Simulation summary

compound  symmetry  method  result  experiment
CaAl2O4 (monocalcium aluminate)  No. 13  r²SCAN  density 3.45 g cm⁻³; decomposition energy (negative if stable) 35 meV per atom; cohesive energy E_c 6.24 eV atom⁻¹  CaAl2O4 (P21/c): density = 2.981 g/cm³ (298 K)
Cu2ZnTe3  Imm2  r²SCAN+rVV10  density 6.22 g cm⁻³; cohesive energy E_c 3.08 eV atom⁻¹; N(E_F) 0.618 per eV per atom  -
CsAs3F10  No. 11  r²SCAN  density 3.53 g cm⁻³; decomposition energy (negative if stable) 40 meV per atom; cohesive energy E_c 3.67 eV atom⁻¹  -
BrCl2I  No. 39  r²SCAN+D4  density 3.61 g cm⁻³; decomposition energy (negative if stable) 112 meV per atom  -
Mo3Sb  No. 223  r²SCAN  density 10.31 g cm⁻³; decomposition energy (negative if stable) 103 meV per atom; cohesive energy E_c 4.76 eV atom⁻¹; N(E_F) 0.58 per eV per atom  -
Co7Fe  No. 225  r²SCAN  density 8.87 g cm⁻³; decomposition energy (negative if stable) 43 meV per atom; cohesive energy E_c 4.73 eV atom⁻¹; N(E_F) 0.60 per eV per atom  -
ReHg4O4  No. 70  r²SCAN  density 7.70 g cm⁻³; decomposition energy (negative if stable) 32 meV per atom; cohesive energy E_c 3.23 eV atom⁻¹; N(E_F) 0.08 per eV per atom  -
PtOs2Ta2Sc2  No. 139  r²SCAN  density 14.52 g cm⁻³; decomposition energy (negative if stable) 14 meV per atom; cohesive energy E_c 7.29 eV atom⁻¹; N(E_F) 0.31 per eV per atom  -